First-principles data

HSE06 on r2SCAN+rVV10 geometries run on zinc blende GaN with Be on 25% of the cation sites and Hf on 25% of the cation sites, stress-free, one quasi-random Ga24Be12Hf12N48 cell (remark: not checked against measurements) finished: energy relative to the wurtzite phase = 85.5 meV per formula unit
DFT (r2SCAN) run on Al₀.₆₇Sc₀.₃₃N, layered hexagonal, buckling suppressed by constraint, cation-site dopants Zn (2.08%) and Hf (2.08%), fully relaxed, single Al₃₀Sc₁₆HfZnN₄₈ SQS (remark: not checked against measurements) finished: energy relative to the wurtzite phase = 78.2 meV per formula unit
DFT (r2SCAN) run on GaN in the NaCl (B1) structure containing 4.17% strontium and 4.17% silicon on the metal sites, fully relaxed, single Ga₄₄Sr₂Si₂N₄₈ SQS (remark: the same calculation in r2SCAN+rVV10 missed its lab check) finished: energy relative to the wurtzite phase = 900.1 meV per formula unit
HSE06 on r2SCAN+rVV10 geometries run on Zn/Si co-doped zinc-blende Al₀.₆₇Sc₀.₃₃N (8.33% Zn and 8.33% Si, as fractions of cation sites), fully relaxed, single Al₂₄Sc₁₆Si₄Zn₄N₄₈ SQS (remark: not checked against measurements) finished: energy relative to the wurtzite phase = 78.0 meV per formula unit
HSE06 on r2SCAN+rVV10 geometries run on Be/Ti co-doped zinc-blende AlN (4.17% Be and 4.17% Ti, as fractions of cation sites), fully relaxed, single Al₄₄Be₂Ti₂N₄₈ SQS (remark: not checked against measurements) finished: energy relative to the wurtzite phase = 61.9 meV per formula unit
r2SCAN+rVV10 run on halite-type ZnS with magnesium replacing 41.7% of the host cations, fully relaxed, single Zn₂₈Mg₂₀S₄₈ SQS (remark: this method missed its lab check) finished: energy relative to the wurtzite phase = 278.9 meV per formula unit
HSE06 on r2SCAN+rVV10 geometries run on halite-type AlN with yttrium replacing 16.7% of the host cations, fully relaxed, single Al₄₀Y₈N₄₈ SQS (remark: the same calculation in r2SCAN+rVV10 missed its lab check) finished: energy relative to the wurtzite phase = 415.9 meV per formula unit
DFT (LDA) run on Sr/Ti co-doped zinc-blende AlN (8.33% Sr and 8.33% Ti, as fractions of cation sites), fully relaxed, single Al₄₀Sr₄Ti₄N₄₈ SQS (remark: not checked against measurements) finished: energy relative to the wurtzite phase = 44.8 meV per formula unit
r2SCAN+rVV10 run on AlN in the NaCl (B1) structure containing 8.33% magnesium and 8.33% tin on the metal sites, fully relaxed, single Al₄₀Mg₄Sn₄N₄₈ SQS (remark: this method missed its lab check) finished: energy relative to the wurtzite phase = 301.2 meV per formula unit
r2SCAN+rVV10 run on nonpolar layered hexagonal Zn₀.₆₇Mg₀.₃₃O in which the layers are held flat, lithium substitutes for 8.33% of the cations and 4.17% of the oxygen sites are left empty to compensate, fully relaxed, single Zn₂₈Mg₁₆Li₄O₄₆ SQS (remark: not checked against measurements) finished: energy relative to the wurtzite phase = 23.8 meV per formula unit
DFT (LDA) run on ZnO, layered hexagonal, buckling suppressed by constraint, cation-site dopants Li (4.17%) and B (4.17%), fully relaxed, single Zn₄₄Li₂B₂O₄₈ SQS (remark: not checked against measurements) finished: energy relative to the wurtzite phase = 139.0 meV per formula unit
HSE06 on r2SCAN+rVV10 geometries run on Be/Ge co-doped zinc-blende GaN (16.7% Be and 16.7% Ge, as fractions of cation sites), fully relaxed, single Ga₃₂Be₈Ge₈N₄₈ SQS (remark: not checked against measurements) finished: energy relative to the wurtzite phase = -7.7 meV per formula unit
HSE06 on r2SCAN+rVV10 geometries run on h-BN-like bulk Al₀.₆₇Sc₀.₃₃N (layers kept flat) with 8.33% cation-site Hf and 8.33% anion-site C substitution, fully relaxed, single Al₂₈Sc₁₆Hf₄C₄N₄₄ SQS (remark: not checked against measurements) finished: energy relative to the wurtzite phase = 69.4 meV per formula unit
DFT (r2SCAN) run on Ca/Sn co-doped zinc-blende AlN (16.7% Ca and 16.7% Sn, as fractions of cation sites), fully relaxed, single Al₃₂Ca₈Sn₈N₄₈ SQS (remark: not checked against measurements) finished: energy relative to the wurtzite phase = 37.8 meV per formula unit
DFT (r2SCAN) run on GaN:Cr (8.33 cat%), layered hexagonal structure with the layers fixed flat, fully relaxed, single Ga₄₄Cr₄N₄₈ SQS (remark: not checked against measurements) finished: energy relative to the wurtzite phase = 411.8 meV per formula unit
HSE06 on r2SCAN+rVV10 geometries run on (Ti, C)-codoped rock-salt AlN with 2.08% of the cations replaced by Ti and 2.08% of the anions by C, fully relaxed, single Al₄₇TiCN₄₇ SQS (remark: the same calculation in r2SCAN+rVV10 missed its lab check) finished: energy relative to the wurtzite phase = 282.0 meV per formula unit
r2SCAN+rVV10 run on GaN, layered hexagonal, buckling suppressed by constraint, cation-site dopants Ca (25%) and Ge (25%), fully relaxed, single Ga₂₄Ca₁₂Ge₁₂N₄₈ SQS (remark: not checked against measurements) finished: energy relative to the wurtzite phase = 340.2 meV per formula unit
r2SCAN+rVV10 run on Be/Ge co-doped zinc-blende AlN (4.17% Be and 4.17% Ge, as fractions of cation sites), fully relaxed, single Al₄₄Be₂Ge₂N₄₈ SQS (remark: not checked against measurements) finished: energy relative to the wurtzite phase = 52.2 meV per formula unit
DFT (r2SCAN) run on AlN, layered hexagonal, buckling suppressed by constraint, cation-site dopants Zn (25%) and Ge (25%), fully relaxed, single Al₂₄Zn₁₂Ge₁₂N₄₈ SQS (remark: not checked against measurements) finished: energy relative to the wurtzite phase = 386.4 meV per formula unit
DFT (r2SCAN) run on layered hexagonal (held flat) AlN with Li on 8.33% of the cation sites and P on 8.33% of the cation sites, stress-free, one quasi-random Al40Li4P4N48 cell (remark: not checked against measurements) finished: energy relative to the wurtzite phase = 165.9 meV per formula unit
DFT (r2SCAN) run on Mg/Si co-doped zinc-blende Al₀.₇₅Sc₀.₂₅N (8.33% Mg and 8.33% Si, as fractions of cation sites), fully relaxed, single Al₂₈Sc₁₂Si₄Mg₄N₄₈ SQS (remark: not checked against measurements) finished: energy relative to the wurtzite phase = 111.6 meV per formula unit
DFT (r2SCAN) run on rock salt AlN with Sr on 8.33% of the cation sites and Hf on 8.33% of the cation sites, stress-free, one quasi-random Al40Sr4Hf4N48 cell (remark: the same calculation in r2SCAN+rVV10 missed its lab check) finished: energy relative to the wurtzite phase = 419.2 meV per formula unit
HSE06 on r2SCAN+rVV10 geometries run on GaN in the NaCl (B1) structure containing 16.7% zinc and 16.7% germanium on the metal sites, fully relaxed, single Ga₃₂Zn₈Ge₈N₄₈ SQS (remark: the same calculation in r2SCAN+rVV10 missed its lab check) finished: energy relative to the wurtzite phase = 865.6 meV per formula unit
HSE06 on r2SCAN+rVV10 geometries run on layered hexagonal (held flat) Zn0.67Mg0.33O with Al on 12.5% of the cation sites and compensating vacancies on 6.25% of the cation sites, stress-free, one quasi-random Zn23Mg16Al6O48 cell (remark: not checked against measurements) finished: energy relative to the wurtzite phase = 21.0 meV per formula unit